Simulation summary

Formula	Symmetry	System	Functional	Remark	Result	experimental value
monoclinic NaAuBaSe₂	P2/c, no. 13	lattice fixed to that of NaAuPbSe₂	DFT (PBEsol)	without LO-TO splitting	top zone-centre optical mode 247 cm⁻¹	-
orthorhombic WCoPt	Imm2, no. 44	+2% uniaxial strain parallel to [010]	PET-OMat-S (machine-learned potential)	-	ΔE vs. the undeformed cell 2.494 meV/atom; stress along the uniaxial loading direction (positive for tension) 3.063 GPa	-
orthorhombic Pt₆ZnGa	Cmmm, no. 65	-	DFT-LDA	-	enthalpy of formation -0.29 eV atom⁻¹	-
InAlNSb	P3m1	-	PET-OMat-S (machine-learned potential)	-	softest optical mode frequency at q = 0 (negative if unstable) 58.66 cm⁻¹	-
trigonal PGaSO₆	P312, no. 149	-	DFT (PBEsol)	-	enthalpy of formation -0.99 eV atom⁻¹	-
monoclinic Ag₂B₂TeSe₃	C2, no. 5	-	DFT (r2SCAN)	-	hole effective mass m_h* harmonically averaged over directions 0.287 m0; largest normal-mode wavenumber at the simulation cell's Brillouin-zone center 576.2 cm⁻¹	-
orthorhombic MgCd₂S₂Te	Imm2, no. 44	-	DFT (PBEsol)	-	calculated band gap 0.99 eV	-
trigonal RbLiSnCl₆	P312, no. 149	(0001) plane strained biaxially by -1.6%	OFR2	-	calculated direct band gap 3.263 eV	-
SnSiGe2	P3m1	+2% biaxial strain in the (0001) plane	DFT (r2SCAN)	-	mean atomic volume 25.8 Å3/atom	-
TiHfMoSi6	P2	-	DFT-LDA	-	electronic DOS in a window of about ±0.2 eV centered on the Fermi energy 0.267 states/eV per atom	-
orthorhombic Ta₂AlW₆Ti₃	Imm2, no. 44	-	DFT (PBEsol)	-	enthalpy of formation -0.04 eV atom⁻¹	-
tetragonal YNi₂Si₂	I4/mmm, no. 139	(110) plane strained biaxially by +2%	hybrid DFT (HSE06)	-	electronic DOS in a window of about ±0.2 eV centered on the Fermi energy 0.440 states/eV per atom; ΔE vs. the undeformed cell 8.525 meV/atom; average in-plane stress (tensile positive) 4.312 GPa	-
orthorhombic Ga₃InAs₂Sb₂	Pmm2, no. 25	-	DFT (PBEsol)	-	enthalpy of formation -0.15 eV atom⁻¹	-
AlB2	P6/mmm	-	PET-OMAD-S (machine-learned potential)	-	bulk modulus 185 GPa	bulk modulus 170 GPa
orthorhombic barium trisulfide	Aea2, no. 41	[010] axis strained by +2.4%, remaining dimensions unchanged	DFT (r2SCAN)	-	ε_s 9.4	-
orthorhombic Sc₃ZrTi₂Co₆	Cmmm, no. 65	-	r²SCAN+rVV10	doubtful: it includes the strain energy of another functional's geometry	enthalpy of formation -0.38 eV atom⁻¹	-
NiAsTe	Pmn21	-	hybrid DFT (HSE06)	-	calculated band gap 0.00 eV	-
tetragonal Al₄PAs₃	P4̄m2, no. 115	(001)-plane biaxial strain: +3%, cell clamped out of plane	GFN1-xTB (tight binding)	-	ΔE vs. the undeformed cell 16.50 meV/atom; average in-plane stress (tensile positive) 3.798 GPa	-
Heusler CeAu₂In	-	-	DFT (PBEsol)	doubtful: the average over energy may be far from the value at the Fermi level itself, and can even change the other way	electronic DOS in a window of about ±0.2 eV centered on the Fermi energy 1.759 states/eV per atom	-
Cs2SrF4	I4/mmm	-	DSH	-	calculated direct band gap 11.39 eV	-
tetragonal Li₂InI₃	P4̄m2, no. 115	under an applied pressure of 4 GPa	DFT (r2SCAN)	-	mean atomic volume 29.3 Å3/atom	-
cubic TiPdPb	F4̄3m, no. 216	-	PET-OMAD-S (machine-learned potential)	-	enthalpy of formation -0.33 eV atom⁻¹	-
tetragonal Cs₂SCl₄IBr	I4mm, no. 107	-	DFT (PBEsol)	-	calculated band gap 1.42 eV	-
V8NiPd	Cmmm	-	DFT (r2SCAN)	-	calculated band gap 0.00 eV	-
tetragonal SrCaAg₂	P4/mmm, no. 123	-	DFT (PBEsol)	-	ρ(300 K) 13.9 μΩ-cm	-
tetragonal TaTiNb₄Si₄	P4/m, no. 83	(001) plane strained biaxially by -0.5%	DFT (r2SCAN)	-	electronic DOS in a window of about ±0.2 eV centered on the Fermi energy 0.496 states/eV per atom; ΔE vs. the undeformed cell 0.910 meV/atom; average in-plane stress (tensile positive) -2.033 GPa	-
Rb3In2I5	C2/m	-	PET-MAD-S 1.6 (machine-learned potential)	-	bulk modulus 11 GPa	-
monoclinic ScGa₃Se₄Te₂	C2, no. 5	-	DFT (PBEsol)	-	enthalpy of formation -0.53 eV atom⁻¹	-
trigonal W₃MoS₃Se₅	P3m1, no. 156	(0001) plane strained biaxially by +2%	r²SCAN+D3(BJ)	without LO-TO splitting	top zone-centre optical mode 413 cm⁻¹	-
Ba2LaTaO6	R-3	-3% biaxial strain in the (0001) plane	DFT (r2SCAN)	without LO-TO splitting	top zone-centre optical mode 816 cm⁻¹	-
GeSiS2Se2	C2	-	DFT (PBEsol)	-	electron band mass 0.59 m0	-
trigonal FeCo₄Pd	P3m1, no. 156	lattice fixed to that of FeCo₄Ni	DFT (r2SCAN)	without LO-TO splitting	top zone-centre optical mode 300 cm⁻¹	-